Computed values

At the r2SCAN-D4//ωB97X-D3(BJ) level, the gas-phase dissociation FeCl(CO)3 → Fe(CO)3 + Cl (remark: not checked against measurements; a ground state's spin is unsure) shows a bond dissociation energy (BDE) at 0 K of 3.45 eV. According to B2GP-PLYP-D3(BJ)//ωB97X-D3(BJ), the gas-phase dissociation Te(NH2)(NEtMe) → Te(NEtMe) + NH2 (remark: not checked against measurements) has a bond dissociation energy (BDE) at 0 K of 2.14 eV. At the B2GP-PLYP-D3(BJ)//ωB97X-D3(BJ) level, the gas-phase dissociation AlH2(SMe) → AlH2 + SMe (remark: not checked against measurements) shows a bond dissociation energy (BDE) at 0 K of 3.85 eV. According to PBE0-D3(BJ)//ωB97X-D3(BJ), the gas-phase dissociation CaBr → Ca + Br (remark: not checked against measurements) has a bond dissociation energy (BDE) at 0 K of 3.70 eV. At the PBE0-D3(BJ)//ωB97X-D3(BJ) level, the VF2 + O channel of gas-phase VOF2 dissociation (remark: not checked against measurements) shows a bond dissociation energy (BDE) at 0 K of 5.54 eV. At the B2GP-PLYP-D3(BJ)//ωB97X-D3(BJ) level, the CCl3 + I channel of gas-phase CCl3I dissociation (remark: not checked against measurements) shows a bond dissociation energy (BDE) at 0 K of 1.61 eV. According to B2GP-PLYP-D3(BJ)//ωB97X-D3(BJ), the gas-phase dissociation ZnMe(CH2tBu) → ZnMe + CH2tBu (remark: not checked against measurements) has a bond dissociation energy (BDE) at 0 K of 2.97 eV. At the PBE0-D3(BJ)//ωB97X-D3(BJ) level, the gas-phase dissociation HfF4(thf) → HfF3(thf) + F (thf: tetrahydrofuran) (remark: not checked against measurements) shows a bond dissociation energy (BDE) at 0 K of 6.84 eV. According to PBE0-D3(BJ)//ωB97X-D3(BJ), the WO + NH2 dissociation channel of the isolated WO(NH2) molecule (remark: not checked against measurements; a ground state's spin is unsure) has a bond dissociation energy (BDE) at 0 K of 4.09 eV. At the PBE0-D3(BJ)//ωB97X-D3(BJ) level, the gas-phase dissociation SiHMe → SiH + CH3 (remark: not checked against measurements) shows a bond dissociation energy (BDE) at 0 K of 3.05 eV. According to B2GP-PLYP-D3(BJ)//ωB97X-D3(BJ), the gas-phase dissociation Ir(EtCp) → Ir + EtCp (remark: not checked against measurements; includes a large, rough spin-orbit shift) has a bond dissociation energy (BDE) at 0 K of 3.15 eV. According to B2GP-PLYP-D3(BJ)//ωB97X-D3(BJ), the CH + C channel of gas-phase C2H dissociation (parent molecule: ethynyl radical) (remark: not checked against measurements) has a bond dissociation energy (BDE) at 0 K of 7.49 eV.